DFT results

rev-vdW-DF2 gives the band of the antisymmetric C-H stretch of CH3 bonded to three Mo (one mode per cell) at the reacting site after the step OMe* → O* + CH3* (earlier: OMe is adsorbed alone) on clean Mo(110) surface (1.1 nm² cell) (remark: not checked against measurements; the product may have lower forms) an out-of-plane IR intensity per cell of 0.0 km/mol.
r2SCAN+rVV10 predicts that the band of the O-H stretch of hydrogen-bonded OH bonded to Ga (one mode per cell) at the reacting site after the step O-H* + O-AlMe2* → (O)2AlMe* + CH4 (earlier: AlMe3 monomer binds at O-H and loses Me as CH4) on amorphous InGaZnO4 surface carrying 6.9 × 10¹⁴ OH/cm² (1.2 nm² cell) (remark: not checked against measurements; one small patch, and a learned potential made the glass; noisy force constants; the product may have lower forms) has an out-of-plane IR intensity per cell of 0.3 km/mol.
GGA-PBEsol predicts that the band of the Si-O stretch of O bonded to Mo and Si (mixed with the Mo-O stretch of O bonded to Mo and Si; one mode per cell) at the reacting site after the step O-MoOCl3* + H2S → O-MoOCl2(SH)* + HCl (earlier: MoOCl4 binds at O-H and loses Cl as HCl) on Q³ α-cristobalite SiO2(101) surface (4.9 SiOH nm⁻²) (1.6 nm² cell) (remark: not checked against measurements; the product may have lower forms; rough, from few k-points) has an infrared intensity per cell, sum of the two in-plane polarizations of 110 km/mol.
r2SCAN+rVV10 predicts that the band of the torsion of CH3 bonded to three Ru (one mode per cell) at the reacting site after the step NMe2* → NMe* + CH3* (earlier: NMe2 is adsorbed alone) on clean Ru(0001) surface (1.0 nm² cell) (remark: not checked against measurements; the product may have lower forms) has an out-of-plane IR intensity per cell of 0.0 km/mol.
GGA-PBEsol predicts that the band of the O-H stretch of hydrogen-bonded OH bonded to two Al (one mode per cell) at the reacting site before the step Ru(chd)(CO)3 → Ru(chd)(CO)2* + CO (chd = 1,3-cyclohexadiene) on hydroxylated α-Al2O3(0001), with 15.3 bridging OH per nm² (1.4 nm² cell) (remark: not checked against measurements; rough, from few k-points) has an infrared intensity per cell, sum of the two in-plane polarizations of 700 km/mol.
GGA-PBEsol gives the band of the bend of OH bonded to two Hf (mixed with the bend of OH bonded to Hf and Mo; the 3rd highest in wavenumber of 4 such; one mode per cell) at the reacting site after the step O-H* + MoO2Cl2 → O-MoO2Cl* + HCl on amorphous HfO2 with 6.7 OH per nm² (1.2 nm² cell) (remark: not checked against measurements; one small patch, and a learned potential made the glass; the product may have lower forms) an out-of-plane IR intensity per cell of 0.0 km/mol.
r2SCAN+rVV10 gives the band of the symmetric Si-H stretch of SiH3 bonded to Si (2 modes per cell) at the reacting site after the step Si2H6(g) → SiH3* + SiH3* (at two neighbouring top atoms (bare Si and bare Si)) on otherwise hydrogen-terminated Si(111) surface (1.2 nm² cell) (remark: not checked against measurements; the product may have lower forms) an out-of-plane IR intensity per cell of 36 km/mol.
r2SCAN+rVV10 predicts that the band of the antisymmetric N-H stretch of weakly hydrogen-bonded NH2 bonded to Si (5 modes per cell) at the reacting site before the step N-MoF5* + NH3 → N-MoF4(NH2)* + HF (earlier: MoF6 binds at N-H and loses F as HF; one surface proton had also moved) on β-Si3N4(0001) functionalized with NH2 at 6.0/nm² and NH at 6.0/nm² (1.5 nm² cell) (remark: not checked against measurements) has an out-of-plane IR intensity per cell of 14 km/mol.
rev-vdW-DF2 gives the band of the symmetric N-C stretch of CH3 bonded to N (one mode per cell) at the reacting site after the step SiMe3(NMe2) → SiMe3* + NMe2* on clean W(110) surface (1.1 nm² cell) (remark: not checked against measurements; the product may have lower forms) an out-of-plane IR intensity per cell of 5.6 km/mol.
GGA-PBEsol gives the band of the rock of CH3 bonded to N (mixed with the antisymmetric deformation of CH3 bonded to N; the highest in wavenumber of 3 such; 3 modes per cell) at the reacting site after the step S-H* + Hf(NMe2)4 → S-Hf(NMe2)3* + HNMe2 on (2×1)-reconstructed Ge(100) surface with each dimer capped by one SH and one H and all SH on the same side of the row (1.3 nm² cell) (remark: not checked against measurements; the product may have lower forms) an out-of-plane IR intensity per cell of 19 km/mol.